We ran PBE on VTi2Hf2N5 (C2/m, no. 12) ((001) plane strained biaxially by -1%) and found that its density of states within about 0.2 eV of the Fermi level is 0.365 states/eV per atom.

When Ga4As3Bi (Pmm2, no. 25) (+1.5% biaxial (001) strain at constant perpendicular cell length) is calculated with PBE+D3(BJ), the density of states within about 0.2 eV of the Fermi level is 0.017 states/eV per atom.

When RuPbO3 (Pm-3m, no. 221) is calculated with r2SCAN, the density of states within about 0.2 eV of the Fermi level is 0.278 states/eV per atom, the spin polarisation near the Fermi level is -49.49 % and the largest spin moment on one atom is 1.125 μB.

When FeLaO2S (P4/mmm, no. 123) is calculated with PW91, the density of states within about 0.2 eV of the Fermi level is 0.628 states/eV per atom and the spin polarisation near the Fermi level is -62.13 %.

We ran LDA on PdCo2Fe (P4mm, no. 99) ((110) plane strained biaxially by +3.6%) and found that its density of states within about 0.2 eV of the Fermi level is 0.920 states/eV per atom, its mean Fermi velocity is 3.232 10⁵ m/s, its spin polarisation near the Fermi level is -59.95 % and its largest spin moment on one atom is 2.717 μB.

When CoNiRu (Imm2, no. 44) is calculated with PBEsol, the density of states within about 0.2 eV of the Fermi level is 1.307 states/eV per atom and the mean Fermi velocity is 2.409 10⁵ m/s.

We ran r2SCAN+D3(BJ) on CdZn4SeTe4 (R-3m) (remark: doubtful) and found that its density of states within about 0.2 eV of the Fermi level is 0.330 states/eV per atom.

When ordered W0.5Mo0.5N (P3m1, no. 156) (+1.5% biaxial (11-20) strain at constant perpendicular cell length) is calculated with PBE, the density of states within about 0.2 eV of the Fermi level is 0.717 states/eV per atom, the energy relative to the unstrained cell is 11.27 meV/atom and the mean in-plane stress, positive in tension is 9.868 GPa.

When TaW2 (Fmmm) (+2% uniaxial strain along [100], other dimensions held) is calculated with PBEsol, the density of states within about 0.2 eV of the Fermi level is 0.457 states/eV per atom, the mean Fermi velocity is 7.559 10⁵ m/s, the energy relative to the unstrained cell is 9.156 meV/atom and the uniaxial stress, positive in tension is 8.800 GPa.

When Ni2KPBr (I4mm, no. 107) (at 3 gigapascals) is calculated with WC, the density of states within about 0.2 eV of the Fermi level is 0.700 states/eV per atom.

When AuInAsCl (P3m1) is calculated with rSCAN, the density of states within about 0.2 eV of the Fermi level is 0.414 states/eV per atom and the mean Fermi velocity is 4.321 10⁵ m/s.

When InAgRe2 (P4/mmm, no. 123) (fixed Re2AgAl cell) is calculated with PBE, the density of states within about 0.2 eV of the Fermi level is 0.877 states/eV per atom and the mean Fermi velocity is 3.978 10⁵ m/s.

We ran PBE on TaHf (P-3m1, no. 164) and found that its density of states within about 0.2 eV of the Fermi level is 1.523 states/eV per atom and its mean Fermi velocity is 2.983 10⁵ m/s.

We ran rev-vdW-DF2 on PbSnSSe (P3m1, no. 156) (fixed ZnPbSSe cell) and found that its density of states within about 0.2 eV of the Fermi level is 0.209 states/eV per atom and its mean Fermi velocity is 3.641 10⁵ m/s.

When Ti3NbSi4 (Pmmm, no. 47) is calculated with r2SCAN, the density of states within about 0.2 eV of the Fermi level is 0.543 states/eV per atom.

When W7Mo (C2/m) (+2.4% biaxial strain in the (001) plane) is calculated with SCAN, the density of states within about 0.2 eV of the Fermi level is 0.461 states/eV per atom.

When AuAgO (P4/mmm, no. 123) (at 2.5 gigapascals) is calculated with PBE, the density of states within about 0.2 eV of the Fermi level is 0.233 states/eV per atom and the mean Fermi velocity is 7.590 10⁵ m/s.

We ran PW91 on PtRh (P4/mmm, no. 123) (+1.6% biaxial (110) strain at constant perpendicular cell length) and found that its density of states within about 0.2 eV of the Fermi level is 1.820 states/eV per atom.

We ran LDA on ordered W0.5Mo0.5Si2 (Cmmm, no. 65) ((100) plane strained biaxially by +3%) and found that its density of states within about 0.2 eV of the Fermi level is 0.107 states/eV per atom, its energy relative to the unstrained cell is 39.62 meV/atom and its mean in-plane stress, positive in tension is 15.00 GPa.

When Ti3Sn (Cmcm) is calculated with r2SCAN, the density of states within about 0.2 eV of the Fermi level is 0.860 states/eV per atom.

When Fe (Fm-3m, no. 225) is calculated with LAK (remark: doubtful), the density of states within about 0.2 eV of the Fermi level is 1.661 states/eV per atom and the mean Fermi velocity is 3.576 10⁵ m/s.

We ran r2SCAN on InCd2SbO2 (I4/mmm, no. 139) and found that its density of states within about 0.2 eV of the Fermi level is 0.121 states/eV per atom.

We ran r2SCAN+rVV10 on Cu7Al (R-3m) and found that its density of states within about 0.2 eV of the Fermi level is 0.287 states/eV per atom.

We ran PBE on Ge3C (P3m1, no. 156) and found that its density of states within about 0.2 eV of the Fermi level is 0.277 states/eV per atom.